formula & case & method & remark & segregation energy at the most stable site, relative to an interstitial site in bulk IrAl (negative = favourable) [eV] \\
\hline
Σ5 (310)[001] symmetric tilt grain boundary in CsCl-type IrAl containing interstitial N & areal solute density 1/0.85 nm⁻² & RPBE & not checked against measurements & -2.53 \\
interstitial N at the metastable form of the coincidence interface of IrAl(110) with O-terminated α-quartz SiO2(0001) & area per solute 1.27 nm², supercell with 10:6 surface cells, rotation angle 0°, in-plane strains in SiO2 of 1.4% and -0.6% & PBEsol & not checked against measurements; an idealized interface, with no sites tried inside the SiO2; the partner has distorted; the clean interface may be only metastable & -3.58 \\